Calculated properties

We ran r2SCAN meta-GGA on a neutral S vacancy defect (next to 4 Zn) in MgZn3S2Se2 (space group No. 160) (32-atom simulation cell, with respect to the elemental phases) and found that its E_form is 4.0 eV.

When a neutral La vacancy defect in LaNi4Zn2 (space group No. 139) (28-atom simulation cell, with respect to the elemental phases) is calculated with HSE06 hybrid DFT (remark: doubtful: it includes the strain energy of another functional's geometry), the E_form is 3.9 eV.

We ran PET-OMat-S (machine-learned potential) on neutral Mn on the Rh site (8-fold site) in Mg2MnRh3 (space group No. 123) (24-atom simulation cell, with respect to the elemental phases) and found that its E_form is 1.1 eV.

We ran HSE06 hybrid DFT on a neutral H interstitial in Au6AgSn (space group No. 187) (24-atom simulation cell, with respect to the elemental phases) (remark: doubtful: it includes the strain energy of another functional's geometry) and found that its E_form is 1.0 eV.